r2SCAN gives the Al3InSb4 (010) surface in Cm (8.9 Å slab) a valence band maximum below the vacuum level of 5.05 eV.
r2SCAN+SOC gives the (100) surface of Sn3Ge4 in C2/m (14.1 Å film, hydrogen-capped) a valence band maximum below the vacuum level of 4.37 eV.
r2SCAN+rVV10 gives the (110) surface of zirconium titanate (ZrTiO4) in I41md (9.4 Å slab) a valence band maximum below the vacuum level of 7.74 eV.
HSE06 gives the GeSi2Sn (100) surface in P2/m (H-capped slab of thickness 13.3 Å) a valence band maximum below the vacuum level of 4.47 eV.
r2SCAN gives the AlInSb2 (11-20) surface in R3m (6.7 Å slab) a valence band maximum below the vacuum level of 5.00 eV.
vdW-DF2 predicts that the (100) surface of bismuth oxyselenide (Bi2O2Se) in C2/c (8.3 Å slab) has a valence band maximum below the vacuum level of 4.69 eV. In experiments on Bi2O2Se (I4/mmm), the ionisation energy is 5.1 eV (n-type, valence band level).
WC gives the BiGaO6Te (11-20) surface in P312 (10.4 Å slab) a valence band maximum below the vacuum level of 6.95 eV.
optB86b-vdW predicts that the (010) surface of RuSeTe in P21/c (12.3 Å film) has a valence band maximum below the vacuum level of 4.92 eV.
r2SCAN predicts that a freestanding sheet of Hf2Pt2S3Se5 (remark: doubtful) has a valence band maximum below the vacuum level of 5.81 eV.
HLE17 predicts that a freestanding sheet of CrCu2Se4 in I-42m (3L) has a valence band maximum below the vacuum level of 6.53 eV.
r2SCAN gives the Al2As3B (010) surface in Imm2 (5.7 Å slab) a valence band maximum below the vacuum level of 4.73 eV.
rVV10 predicts that a freestanding sheet of germanium monophosphide (GeP) in R-3m (1L nanosheet) has a valence band maximum below the vacuum level of 5.88 eV.
LDA predicts that the CdSSe2Zn2 (100) surface in I-4m2 (8.0 Å slab) has a valence band maximum below the vacuum level of 5.79 eV.
HSE12 predicts that an In-on-Mn substitution in a sheet of Cl3HMn (1 of 6 replaced) (remark: not the ground state; doubtful) has a valence band maximum below the vacuum level of 6.11 eV.
rVV10 gives a freestanding sheet of Br2CdO2Sn2 in C2/m (1L nanosheet) a valence band maximum below the vacuum level of 6.01 eV.
HISS predicts that a (100) surface slab of PtSeSn (t ≈ 9 Å, outermost Sn atoms replaced with Ge) has a valence band maximum below the vacuum level of 5.15 eV.